Relaxed structures from a DFT study of Fe on In's site at the In core of the 90° Shockley partial in InP (F-43m)

They can include metastable forms and reference structures, such as a clean host or a free molecule. Learned potentials proposed many of the starting structures, and made any amorphous part.

The defect in the dipole's cell (FeIn287P288, charge +2, net moment 3 μB), relaxed in r2SCAN:
576
Lattice="20.4103 -20.5032 0.021 22.9027 20.5032 -0.0398 0 0 16.707" pbc="T T T"
In 23.636 -16.652 0.017
P 23.519 -14.096 0.009
In 18.702 -13.24 0.01
P 11.415 -10.678 0.024
P 28.303 -7.254 -0.001
In 30.703 -6.419 0.02
In 8.99 -6.337 0.017
P 30.783 -3.855 0.006
P 37.702 -3.923 -0.001
P 8.94 -3.753 0.018
In 3.983 -2.986 0.01
P 19.274 -0.453 0
In 1.139 0.432 0.007
P 36.884 2.934 -0.006
P 22.037 2.985 -0.015
In 24.463 3.866 -0.016
P 17.395 6.404 -0.004
P 24.586 6.422 -0.008
P 31.877 6.355 0.039
In 34.303 7.24 -0.006
In 19.798 7.261 -0.009
In 27.011 7.271 -0.001
P 12.654 9.816 -0.016
P 19.828 9.815 0
P 27.059 9.836 -0.006
In 15.05 10.644 0.029
In 22.227 10.684 -0.011
In 29.481 10.698 0.008
P 22.187 13.245 -0.015
P 29.474 13.272 -0.013
In 17.4 14.034 -0.005
In 24.593 14.1 -0.02
P 24.474 16.659 -0.036
In 19.649 17.496 -0.03
P 3.577 -0.445 0.073
In 8.5 0.491 0.094
In 14.372 0.601 0.087
In 31.859 3.776 0.111
P 15.012 13.189 0.086
In 33.188 -3.081 0.288
P 33.937 -0.611 0.902
P 36.011 -0.626 1.743
Fe 11.681 0.71 1.756
In 12.666 -6.338 2.05
P 12.736 -3.753 1.981
P 30.04 -0.494 2.002
P 22.901 -0.429 2.05
In 25.353 0.447 1.986
In 40.869 0.448 2.042
P 11.401 2.993 2.016
In 6.781 3.902 2.04
In 9.065 7.307 2.034
P 22.873 20.058 2.05
P 17.638 -17.508 2.091
In 20.047 -16.648 2.098
P 19.918 -14.095 2.095
P 27.095 -14.06 2.078
In 15.029 -13.275 2.1
In 22.32 -13.238 2.093
P 15.035 -10.694 2.096
P 22.287 -10.683 2.088
P 29.45 -10.662 2.079
In 31.86 -9.88 2.086
In 10.209 -9.784 2.115
In 17.462 -9.832 2.095
In 24.684 -9.817 2.088
P 17.515 -7.262 2.096
P 24.72 -7.264 2.083
P 31.846 -7.347 2.09
P 10.228 -7.193 2.106
In 19.943 -6.411 2.088
In 27.118 -6.415 2.082
P 27.223 -3.858 2.071
P 5.25 -3.814 2.106
P 20.087 -3.849 2.088
In 36.519 -3.138 2.102
In 15.233 -2.978 2.056
In 22.513 -2.973 2.073
In 29.62 -3.034 2.09
In 7.675 -2.936 2.133
P 15.619 -0.43 2.073
In 4.842 0.439 2.111
In 18.087 0.426 2.065
P 4.426 2.978 2.079
P 18.436 2.969 2.07
P 25.684 2.992 2.057
In 35.545 3.714 2.081
In 20.852 3.845 2.069
In 28.146 3.822 2.069
In 13.747 3.951 2.076
P 35.506 6.311 2.07
P 20.977 6.401 2.079
P 28.23 6.389 2.079
P 13.82 6.476 2.079
In 30.667 7.23 2.131
In 16.233 7.262 2.089
In 23.385 7.276 2.079
P 16.241 9.805 2.111
P 23.431 9.836 2.08
P 30.699 9.814 2.096
In 18.634 10.662 2.09
In 25.844 10.695 2.08
P 18.59 13.214 2.092
P 25.822 13.26 2.071
In 20.977 14.086 2.075
In 28.239 14.122 2.076
P 20.852 16.643 2.058
In 23.24 17.51 2.05
In 34.229 -6.529 2.222
P 7.346 -0.377 2.205
P 33.029 2.883 2.249
P 34.168 -3.993 2.411
In 32.346 0.416 2.647
P 12.057 -0.363 3.818
In 28.814 0.429 4.033
In 37.097 0.427 3.994
In 11.571 -2.908 4.104
P 26.423 -0.436 4.12
P 39.584 -0.436 4.06
In 1.175 0.434 4.149
In 21.702 0.436 4.143
P 14.887 3 4.136
P 22.042 2.982 4.149
P 36.856 2.969 4.15
In 39.297 3.835 4.132
In 24.472 3.852 4.144
In 10.298 3.977 4.111
P 10.259 6.503 4.125
P 24.459 16.652 4.142
In 19.649 17.527 4.133
P 21.248 -17.521 4.183
In 23.641 -16.653 4.184
P 16.279 -14.109 4.182
P 23.512 -14.103 4.182
In 18.698 -13.25 4.181
In 25.9 -13.24 4.177
P 11.418 -10.69 4.196
P 18.678 -10.69 4.178
P 25.856 -10.693 4.176
In 28.248 -9.856 4.17
In 13.833 -9.789 4.178
In 21.09 -9.833 4.176
P 21.139 -7.274 4.171
P 28.248 -7.319 4.173
P 13.864 -7.201 4.162
In 30.661 -6.582 4.185
In 16.31 -6.375 4.177
In 23.543 -6.403 4.169
In 9.021 -6.287 4.201
P 30.639 -4.061 4.164
P 37.713 -3.899 4.203
P 16.417 -3.802 4.179
P 23.679 -3.847 4.16
P 9.041 -3.676 4.206
In 3.96 -2.994 4.184
In 18.885 -2.977 4.167
In 26.084 -2.983 4.156
P 3.603 -0.444 4.162
P 19.236 -0.429 4.174
In 14.518 0.464 4.19
P 29.343 2.947 4.179
P 7.917 3.122 4.171
In 17.296 3.845 4.166
P 31.872 6.346 4.242
P 17.393 6.397 4.178
P 24.595 6.414 4.158
In 34.305 7.224 4.165
In 12.654 7.316 4.17
In 19.794 7.255 4.17
In 27.018 7.272 4.163
P 12.642 9.846 4.172
P 19.826 9.809 4.174
P 27.069 9.841 4.164
In 15.055 10.626 4.208
In 22.223 10.68 4.169
In 29.492 10.713 4.177
P 22.183 13.238 4.162
P 29.5 13.297 4.162
In 17.401 14.049 4.186
In 24.585 14.094 4.157
In 31.842 3.767 4.332
P 15.031 13.162 4.262
In 8.266 0.616 4.372
In 32.925 -3.117 4.49
P 32.244 -0.629 5.128
P 30.162 -0.625 5.945
In 10.937 0.635 5.859
P 36.133 -0.499 6.139
In 40.844 0.433 6.149
P 20.094 -3.847 6.243
In 29.58 -3.12 6.237
In 22.518 -2.975 6.247
P 22.894 -0.431 6.226
In 25.315 0.461 6.227
P 18.459 2.975 6.248
P 25.663 3.003 6.242
P 11.423 3.094 6.204
In 20.872 3.843 6.241
In 28.109 3.851 6.238
P 13.829 6.445 6.244
In 9.063 7.298 6.229
In 23.394 7.268 6.248
P 25.805 13.241 6.245
In 20.981 14.099 6.247
In 28.219 14.092 6.246
P 20.849 16.658 6.226
In 23.238 17.523 6.228
P 22.886 20.075 6.193
P 17.614 -17.519 6.263
In 20.03 -16.662 6.268
P 19.907 -14.106 6.272
P 27.087 -14.057 6.279
In 15.073 -13.233 6.273
In 22.311 -13.248 6.272
P 15.055 -10.666 6.261
P 22.278 -10.691 6.268
P 29.451 -10.665 6.26
In 31.855 -9.86 6.288
In 10.214 -9.791 6.285
In 17.479 -9.82 6.264
In 24.674 -9.825 6.261
P 17.528 -7.257 6.251
P 24.706 -7.272 6.261
P 31.847 -7.324 6.297
P 10.229 -7.2 6.285
In 19.952 -6.406 6.255
In 27.106 -6.44 6.263
In 12.663 -6.317 6.261
P 5.21 -3.851 6.271
P 27.185 -3.888 6.258
P 12.724 -3.717 6.259
In 7.627 -2.975 6.28
In 36.514 -3.046 6.276
In 15.228 -2.92 6.287
P 7.067 -0.454 6.345
In 4.666 0.439 6.287
In 18.045 0.437 6.276
P 4.397 2.987 6.261
In 35.641 3.838 6.281
In 6.758 3.905 6.288
In 13.833 3.903 6.253
P 20.987 6.401 6.253
P 28.219 6.41 6.259
P 35.556 6.398 6.256
In 16.232 7.265 6.272
In 30.654 7.254 6.307
P 16.243 9.809 6.296
P 23.429 9.827 6.254
P 30.695 9.829 6.272
In 18.639 10.658 6.264
In 25.842 10.678 6.253
P 18.6 13.208 6.264
In 34.241 -6.52 6.365
P 15.559 -0.368 6.359
P 33.217 2.939 6.431
P 34.195 -3.977 6.484
In 33.847 0.464 6.82
P 10.533 -0.482 8.108
P 26.604 -0.423 8.248
In 29.102 0.439 8.186
In 37.377 0.402 8.172
In 28.274 -9.803 8.344
P 13.89 -7.235 8.325
In 16.33 -6.401 8.342
In 23.543 -6.394 8.35
P 16.471 -3.842 8.326
P 23.684 -3.831 8.341
In 11.281 -2.962 8.276
In 18.918 -2.986 8.337
In 26.091 -2.953 8.338
P 19.316 -0.447 8.304
P 39.773 -0.449 8.287
In 21.73 0.443 8.308
P 36.886 2.934 8.348
P 7.933 2.997 8.35
P 22.052 2.989 8.333
P 29.374 2.978 8.307
P 15.003 3.112 8.341
In 39.303 3.847 8.329
In 10.278 3.939 8.318
In 17.379 3.916 8.345
In 24.473 3.866 8.333
P 24.588 6.42 8.343
P 10.253 6.472 8.311
In 34.303 7.238 8.348
In 12.655 7.28 8.335
In 19.833 7.292 8.345
P 12.65 9.814 8.34
P 27.048 9.823 8.347
In 22.239 10.699 8.343
P 29.439 13.236 8.343
P 22.189 13.256 8.338
In 17.401 14.035 8.349
In 24.593 14.104 8.335
P 24.467 16.663 8.319
In 19.653 17.498 8.324
P 21.231 -17.524 8.36
In 23.619 -16.653 8.369
P 16.285 -14.097 8.365
P 23.514 -14.097 8.361
In 18.704 -13.242 8.364
In 25.892 -13.194 8.355
P 11.416 -10.68 8.379
P 18.676 -10.679 8.358
P 25.874 -10.648 8.351
In 13.84 -9.811 8.352
In 21.09 -9.823 8.356
P 21.135 -7.261 8.351
P 28.303 -7.252 8.352
In 8.95 -6.397 8.378
In 30.703 -6.417 8.373
P 30.783 -3.853 8.36
P 37.704 -3.921 8.353
P 8.859 -3.836 8.384
In 3.974 -2.988 8.369
P 3.59 -0.439 8.416
In 1.146 0.428 8.354
P 31.876 6.354 8.392
P 17.439 6.454 8.355
In 27.011 7.261 8.351
P 19.843 9.84 8.355
In 15.047 10.645 8.384
In 29.468 10.671 8.363
P 15.012 13.19 8.44
In 8.172 0.438 8.457
In 14.528 0.605 8.531
In 31.857 3.774 8.464
In 33.189 -3.081 8.641
P 33.939 -0.61 9.257
In 12.054 0.617 9.82
P 36.013 -0.625 10.096
P 12.758 -3.74 10.291
In 25.355 0.45 10.339
P 17.641 -17.509 10.447
P 27.082 -14.053 10.43
P 15.036 -10.693 10.446
P 22.288 -10.683 10.443
P 29.446 -10.655 10.43
In 31.857 -9.876 10.439
In 17.463 -9.829 10.447
In 24.684 -9.815 10.443
P 17.514 -7.259 10.444
P 24.718 -7.26 10.436
P 31.846 -7.343 10.444
In 19.941 -6.405 10.44
In 27.117 -6.412 10.436
In 12.673 -6.324 10.387
P 27.219 -3.854 10.425
P 20.087 -3.841 10.438
In 22.513 -2.965 10.426
In 29.617 -3.032 10.443
In 15.279 -2.94 10.4
P 30.033 -0.491 10.354
P 15.897 -0.449 10.43
P 22.904 -0.421 10.4
In 18.266 0.431 10.435
In 40.887 0.447 10.4
P 4.391 2.974 10.434
P 18.5 2.985 10.428
P 25.686 2.995 10.413
P 11.425 3.052 10.378
In 35.545 3.714 10.434
In 28.147 3.822 10.424
In 6.74 3.909 10.409
In 20.894 3.861 10.429
In 13.785 3.965 10.396
P 35.507 6.311 10.425
P 21 6.415 10.434
P 28.231 6.39 10.435
P 13.842 6.492 10.433
In 9.053 7.314 10.387
In 16.248 7.282 10.442
In 23.402 7.284 10.435
P 23.435 9.842 10.434
In 18.642 10.674 10.445
In 25.846 10.695 10.435
P 18.595 13.225 10.447
P 25.815 13.258 10.427
In 20.982 14.093 10.431
In 28.23 14.115 10.435
P 20.855 16.65 10.414
In 23.243 17.515 10.41
P 22.899 20.067 10.416
In 20.051 -16.65 10.456
P 19.92 -14.096 10.451
In 15.03 -13.274 10.453
In 22.323 -13.24 10.452
In 10.212 -9.783 10.473
P 10.234 -7.194 10.461
P 5.231 -3.824 10.467
In 36.521 -3.137 10.456
In 7.65 -2.938 10.506
In 4.795 0.434 10.51
In 30.668 7.229 10.486
P 16.249 9.823 10.466
P 30.701 9.812 10.451
In 34.23 -6.528 10.575
P 33.028 2.884 10.603
P 7.248 -0.395 10.654
P 34.17 -3.992 10.765
In 32.342 0.417 10.998
P 12.333 -0.44 12.173
In 37.1 0.428 12.346
In 11.635 -2.904 12.439
P 39.588 -0.434 12.412
In 28.809 0.43 12.389
P 21.247 -17.522 12.547
P 16.28 -14.107 12.536
P 23.514 -14.107 12.541
In 18.7 -13.248 12.536
In 25.901 -13.238 12.536
P 18.677 -10.687 12.531
P 25.855 -10.69 12.53
In 28.248 -9.854 12.525
In 13.834 -9.784 12.528
In 21.09 -9.83 12.53
P 21.136 -7.27 12.524
P 28.247 -7.316 12.526
P 13.864 -7.197 12.506
In 30.66 -6.58 12.538
In 16.312 -6.378 12.53
In 23.541 -6.399 12.523
In 9.032 -6.259 12.548
P 30.638 -4.059 12.516
P 16.429 -3.81 12.53
P 23.675 -3.842 12.515
In 18.894 -2.972 12.523
In 26.082 -2.98 12.511
P 26.416 -0.432 12.48
In 1.19 0.434 12.537
In 14.713 0.406 12.495
In 21.756 0.439 12.527
P 29.342 2.948 12.536
P 14.919 2.976 12.458
P 22.06 2.989 12.52
P 36.858 2.97 12.503
P 7.88 3.095 12.505
In 17.306 3.846 12.499
In 39.299 3.836 12.487
In 24.484 3.858 12.508
In 10.244 3.982 12.451
P 17.407 6.399 12.525
P 24.602 6.42 12.518
P 10.253 6.512 12.47
In 34.306 7.225 12.52
In 12.65 7.32 12.51
In 19.804 7.26 12.519
In 27.025 7.278 12.52
P 19.831 9.813 12.528
P 27.075 9.848 12.519
P 12.642 9.851 12.524
In 22.228 10.684 12.523
In 29.498 10.722 12.53
P 22.186 13.242 12.518
P 29.512 13.307 12.515
In 17.402 14.052 12.541
In 24.589 14.098 12.515
P 24.461 16.655 12.502
In 19.651 17.529 12.49
In 23.641 -16.659 12.554
P 11.419 -10.689 12.553
P 37.714 -3.896 12.558
P 9.073 -3.648 12.556
In 3.962 -2.989 12.55
P 3.618 -0.437 12.591
P 19.315 -0.434 12.581
P 31.872 6.348 12.599
In 15.055 10.63 12.562
P 15.032 13.166 12.617
In 31.841 3.768 12.687
In 32.925 -3.116 12.842
In 8.376 0.586 12.77
P 32.242 -0.628 13.48
In 10.909 0.646 13.949
P 30.161 -0.626 14.299
P 36.13 -0.499 14.489
In 40.838 0.435 14.506
P 11.417 3.091 14.511
In 13.792 3.912 14.516
P 17.614 -17.517 14.62
In 20.032 -16.66 14.629
P 19.908 -14.104 14.628
P 27.093 -14.057 14.636
In 15.072 -13.23 14.625
In 22.313 -13.248 14.627
P 15.052 -10.661 14.614
P 22.278 -10.69 14.622
P 29.452 -10.661 14.615
In 31.856 -9.857 14.639
In 10.214 -9.781 14.639
In 17.478 -9.819 14.618
In 24.675 -9.825 14.617
P 17.525 -7.256 14.609
P 24.705 -7.272 14.614
P 10.234 -7.189 14.633
In 19.95 -6.407 14.613
In 27.106 -6.441 14.617
In 12.671 -6.326 14.616
P 27.184 -3.888 14.611
P 5.24 -3.834 14.625
P 20.093 -3.849 14.605
P 12.742 -3.738 14.614
In 29.579 -3.12 14.59
In 15.232 -2.951 14.635
In 22.518 -2.976 14.608
In 36.513 -3.045 14.629
In 7.654 -2.928 14.632
P 22.905 -0.433 14.621
In 25.323 0.461 14.6
P 4.415 2.981 14.628
P 18.441 2.973 14.603
P 25.667 3.004 14.607
In 20.861 3.843 14.602
In 35.64 3.839 14.633
In 6.774 3.904 14.617
In 28.112 3.854 14.597
P 20.982 6.4 14.61
P 28.221 6.414 14.616
P 35.557 6.399 14.609
P 13.834 6.45 14.58
In 9.067 7.302 14.575
In 16.234 7.265 14.611
In 23.391 7.269 14.605
P 16.245 9.808 14.648
P 23.433 9.83 14.609
P 30.697 9.836 14.626
In 18.64 10.656 14.616
In 25.846 10.686 14.607
P 18.601 13.206 14.619
P 25.819 13.249 14.6
In 20.981 14.097 14.603
In 28.234 14.108 14.598
P 20.848 16.656 14.582
In 23.237 17.522 14.586
P 22.876 20.073 14.559
P 31.847 -7.322 14.65
In 34.24 -6.518 14.719
P 15.579 -0.399 14.74
In 4.748 0.435 14.711
In 18.072 0.434 14.652
In 30.655 7.26 14.663
P 34.194 -3.976 14.837
P 7.164 -0.415 14.803
P 33.217 2.94 14.784
In 33.845 0.464 15.172
P 11.164 -0.278 16.46
In 29.11 0.438 16.543
In 37.369 0.403 16.524
In 11.38 -2.872 16.647
P 39.761 -0.451 16.638
P 26.616 -0.427 16.611
In 10.315 3.955 16.623
P 21.242 -17.519 16.718
P 16.283 -14.095 16.718
In 25.898 -13.198 16.709
P 18.675 -10.679 16.712
P 25.877 -10.651 16.706
In 13.84 -9.812 16.71
In 21.089 -9.824 16.709
In 28.276 -9.806 16.7
P 21.135 -7.264 16.706
P 13.888 -7.236 16.689
In 16.329 -6.407 16.704
In 23.544 -6.398 16.704
P 16.462 -3.845 16.697
P 23.687 -3.837 16.697
In 18.911 -2.999 16.699
In 26.094 -2.957 16.693
In 21.703 0.439 16.688
P 7.98 3.011 16.687
P 29.378 2.978 16.663
P 14.859 3.09 16.673
In 39.299 3.849 16.682
In 17.299 3.855 16.688
P 10.268 6.483 16.661
In 12.667 7.284 16.673
